Computed values

[r2SCAN+rVV10] Ag2CoSb (Fm-3m), on the lattice of Ag2CoAl: density of states within about 0.2 eV of the Fermi level = 0.730 states/eV per atom, mean Fermi velocity = 3.039 10⁵ m/s, spin polarisation near the Fermi level = -74.29 %
[DFT (PBE)] MnFe3 (C2/m): density of states within about 0.2 eV of the Fermi level = 1.616 states/eV per atom, mean Fermi velocity = 2.923 10⁵ m/s
[optB88-vdW] SiGe (P63/mmc, #194) (remark: doubtful): density of states within about 0.2 eV of the Fermi level = 0.359 states/eV per atom
[DFT (PBEsol)] Fe4PtNi5 (P2/m): density of states within about 0.2 eV of the Fermi level = 0.782 states/eV per atom, spin polarisation near the Fermi level = -48.01 %, largest spin moment on one atom = 2.720 μB
[r2SCAN meta-GGA] Ti2NbN3 (P-3m1, #164): density of states within about 0.2 eV of the Fermi level = 0.429 states/eV per atom
[vdW-DF-C09] germanium(IV) selenide (GeSe2) (P-3m1, #164): density of states within about 0.2 eV of the Fermi level = 0.305 states/eV per atom, mean Fermi velocity = 4.209 10⁵ m/s
[DFT (PBEsol)] MgBi (P-6m2, #187), +2% (0001) biaxial strain: density of states within about 0.2 eV of the Fermi level = 0.530 states/eV per atom, mean Fermi velocity = 9.680 10⁵ m/s, mean in-plane stress, positive in tension = -0.102 GPa
[DFT (PBE)] TaOTe (Pmn21, #31), lattice fixed to that of TaOSe: density of states within about 0.2 eV of the Fermi level = 0.588 states/eV per atom
[DFT (PBE)] YVCoAu (Amm2, #38), under an applied pressure of 10 GPa: density of states within about 0.2 eV of the Fermi level = 0.713 states/eV per atom, mean Fermi velocity = 2.180 10⁵ m/s
[SCAN] HfZr (Pm-3m): density of states within about 0.2 eV of the Fermi level = 1.693 states/eV per atom, mean Fermi velocity = 3.993 10⁵ m/s, energy relative to the CuPt type structure = 74.30 meV/atom
[GFN1-xTB (tight binding)] NbMoS3Se, sheet, -1.5% uniaxial strain along a shortest lattice vector: density of states within about 0.2 eV of the Fermi level = 0.802 states/eV per atom, energy relative to the unstrained cell = 1.305 meV/atom, uniaxial stress, positive in tension = -1.028 N/m
[rev-vdW-DF2] HfMoS2Te2 (P3m1, #156): density of states within about 0.2 eV of the Fermi level = 0.413 states/eV per atom